Simulation summary

crystal & space group & case & theory & strain energy per atom [meV atom⁻¹] & average in-plane stress (σ$_{xx}$ + σ$_{yy}$)/2 (tensile > 0) [GPa] \\
\hline
cubic CaSiO$_3$ perovskite & Pm-3m & -2.25% biaxial strain in the (001) plane, other dimensions held & rigid-ion Morse (force field) & 16.58 & -12.99 \\